Computed values

At the HSE06 level, La₂CoNiS₆ in R3̄, no. 148 shows a computed VBM–CBM gap of 0.0 eV.
According to r²SCAN+D3(BJ), K₂ThBr₆ in P3̄1m, no. 162 (+1% uniaxial strain parallel to [112̄0]) has a computed VBM–CBM gap of 4.5 eV.
According to HSE06, hafnium monosulfide in I4₁md, no. 109 (remark: doubtful) has a computed VBM–CBM gap of 0.4 eV.
At the r²SCAN+rVV10 level, ZrMo2O8 in C2/c shows a computed VBM–CBM gap of 3.3 eV.
According to HSEsol, MnCo in Pmma, no. 51 has a computed VBM–CBM gap of 0.0 eV.
At the HSE12 level, FePtNi₁₀ in C2/m, no. 12 shows a computed VBM–CBM gap of 0.0 eV.
At the WC level, aluminum nitride (-0.5% uniaxial strain parallel to [0001]) shows a computed VBM–CBM gap of 4.2 eV. In the lab, unstrained AlN (P63mc) shows a band gap of 6.02 eV.
At the HSE12 level, ZrRh₂Li in P4/mmm, no. 123 shows a computed VBM–CBM gap of 0.0 eV.